PET-OMat-S (machine-learned potential) run on CoFe3Li4O8 (space group R-3m), +1% [0001] uniaxial strain finished: atomic volume = 9.2 Å^3/atom
PET-OMat-S (machine-learned potential) run on InN2Y (space group Cmmm) finished: enthalpy of formation = -0.76 eV/atom
revPBE run on Hf2LaO7Sc (space group Immm), C2 ordering, 67% unlike pairs (remark: doubtful: the cells may differ in a second way, such as a distortion that only some of them made, so their differences needn't come from the stated change) finished: electron band mass = 4.39 m_e
DFT (PBE) run on CoFe3Ni2 (space group P4/mmm), under biaxial strain of -1% in the (001) plane finished: calculated band gap = 0.00 eV
DFT (PBE) run on CrCsP2Te7 (space group C2) finished: enthalpy of formation = -0.14 eV/atom
DFT (PBE) run on CdSeTeZn (space group R3m), under biaxial strain of +1.2% in the (10-10) plane finished: total energy per atom referenced to zero strain = 1.755 meV per atom, ⟨σ_∥⟩ (tension positive) = 0.810 GPa
DFT (PBE) run on Mo8N5 (space group Cmmm) finished: mass per unit volume = 9.206 g/cm³, nearest-neighbor distance averaged over all atoms = 2.122 Å, length of lattice vector a = 5.977 Å, cell length b = 8.461 Å, lattice parameter c = 5.975 Å, average distance from the Mo site to the atoms in its nearest-neighbour shell = 2.140 Å
SevenNet-l3i5 (machine-learned potential) run on Cu6GaSn (space group Pmm2) finished: enthalpy of formation = -0.05 eV/atom
HSE06 hybrid DFT run on ordered K0.5Rb0.5H (space group P4/mmm) finished: calculated min. direct gap = 4.549 eV
GFN1-xTB (tight binding) run on fluorite ruthenia finished: relative energy (rutile phase = 0) = 352.1 meV per atom
GFN1-xTB (tight binding) run on Bi3SbTe6 (space group R3m), +2% biaxial strain in the (0001) plane, other dimensions held finished: total energy per atom referenced to zero strain = 7.127 meV per atom, ⟨σ_∥⟩ (tension positive) = 1.796 GPa
PET-OMAD-S (machine-learned potential) run on GaO3Sc (space group Cm), sheared by +1.8% between the [001] and [010] axes finished: total energy per atom referenced to zero strain = 0.711 meV per atom, shear stress = 1.112 GPa